Simulation summary

Crystal	Symmetry	Theory	MLIP-relaxed volume (no DFT relaxation) [A^3/atom]	Energy of formation ΔEf from a machine-learned interatomic potential at the geometry optimized with that potential rather than DFT [eV/atom]	Energy relative to competing phases from a machine-learning potential, on a geometry optimized with the potential but not with DFT [meV/atom]
tetragonal TiNiPd₆Te	No. 139	a learned potential, on a structure that the potential relaxed and DFT didn't	15.23	-0.422	29